First-principles data

1. rutile-type tungsten(IV) oxide, at the lattice parameters of IrO2: PBEsol density of states within about 0.2 eV of the Fermi level 0.860 states/eV per atom, elastic constant C11 116.8 GPa, elastic constant C12 576.4 GPa, elastic constant C13 407.9 GPa, elastic constant C33 320.6 GPa, elastic constant C44 -9.67 GPa
2. hexagonal MoVS4 [P-6m2], under biaxial strain of +1% in the (0001) plane: rev-vdW-DF2 density of states within about 0.2 eV of the Fermi level 0.327 states/eV per atom, spin polarisation near the Fermi level -40.89 %, largest spin moment on one atom 0.702 μB, energy relative to the unstrained cell 2.445 meV/atom, mean in-plane stress, positive in tension 2.401 GPa
3. cubic Fe3RhN [Pm-3m], under biaxial strain of -1.6% in the (111) plane: PBE density of states within about 0.2 eV of the Fermi level 1.185 states/eV per atom, spin polarisation near the Fermi level -6.35 %, largest spin moment on one atom 2.023 μB
4. hexagonal niobium(IV) carbide [P6_3/mmc], at the lattice parameters of NbN: r2SCAN density of states within about 0.2 eV of the Fermi level 0.515 states/eV per atom, mean Fermi velocity 4.531 10⁵ m/s